DFT results

MoF₆ adsorbed on the F-precovered (14.5 nm⁻²), Si-terminated (112) surface of tetragonal MoSi₂, 1.24 nm² cell
functional: r²SCAN+rVV10//rev-vdW-DF2
remark: the same calculation in rev-vdW-DF2 missed its lab check on clean surfaces; the surface itself rearranges; the layer rearranges into a lower form than its reference; it may split as it lands; a ligand has nearly left the adsorbed molecule; the layer has a lower arrangement that the search missed; may include a further rebuilding of the surface
ΔΔE_ads vs. clean surface (positive = weaker binding): 2.33 eV

SiHCl₂ adsorbed on Co/Si-terminated CoSi(100) precovered with 3.2 Me-amd per nm², 1.56 nm² cell, Me-amd: N,N'-dimethylacetamidinate
functional: RPBE//rev-vdW-DF2
remark: the same calculation in rev-vdW-DF2 missed its lab check on clean surfaces; the layer has a lower arrangement that the search missed; the clean surface's cell may differ in width
ΔΔE_ads vs. clean surface (positive = weaker binding): 1.65 eV

Ni(CH₂CHCH₂) on Ni-terminated δ-Ni₂Si(100) (b < a < c setting) with 8.6 SiCl nm⁻² preadsorbed, 1.05 nm² cell
functional: optB88-vdW//rev-vdW-DF2
remark: the same calculation in rev-vdW-DF2 missed its lab check on clean surfaces; the layer rearranges into a lower form than its reference; it binds differently on the clean surface
ΔΔE_ads vs. clean surface (positive = weaker binding): 1.70 eV

Al(CH3)2Cl adsorbed on Al-terminated RuAl(100) precovered with 1.9 chd per nm², 1.61 nm² cell, chd: 1,3-cyclohexadiene
functional: r²SCAN+rVV10//rev-vdW-DF2
remark: the same calculation in rev-vdW-DF2 missed its lab check on clean surfaces; the clean surface's cell may differ in width
ΔΔE_ads vs. clean surface (positive = weaker binding): -0.08 eV